{"formula": "splitting of Mo(C₆H₆)₂* into Mo(C₆H₆)* and C₆H₆* on the (110) face of molybdenum with preadsorbed hydrogen at 11.4 × 10¹⁴ cm⁻²", "case": "slab area 1.75 × 10⁻¹⁴ cm² per cell", "xc": "rev-vdW-DF2", "remark": "DFT didn't follow the whole path", "Mo-C bond length in the transition state (breaking bond) [angstrom]": 2.19, "TS imaginary mode frequency with a frozen slab (absolute value) [cm-1]": 41, "total net Bader charge of the adsorbed species in the TS geometry [e]": -0.63, "ΔE_ZPE‡ for the forward reaction [eV]": -0.03}